r²SCAN+rVV10 run on 1T-TaS2 finished: S quadrupolar coupling magnitude = 1.61 MHz, position of the highest-frequency peak in the sulfur NQR spectrum = 0.807 MHz
r²SCAN run on F6 Ga1 Mg1 Na1 [P-31c] finished: Mg quadrupolar coupling magnitude = 3.30 MHz, position of the highest-frequency peak in the magnesium NQR spectrum = 0.990 MHz, EFG tensor eigenvalue V_zz for Ga = 1.61 ×10²¹ V/m², η_Q(Ga) = 0.00, Ga quadrupolar coupling magnitude = 6.67 MHz, position of the highest-frequency peak in the gallium NQR spectrum = 3.33 MHz
r²SCAN run on Ag1 La2 O1 Sc1 [P4/mmm] finished: O quadrupolar coupling magnitude = 1.59 MHz, position of the highest-frequency peak in the oxygen NQR spectrum = 0.477 MHz
r²SCAN+rVV10 run on Hf2 Se6 Zr1 [C2/m] finished: Zr quadrupolar coupling magnitude = 8.67 MHz, position of the highest-frequency peak in the zirconium NQR spectrum = 2.60 MHz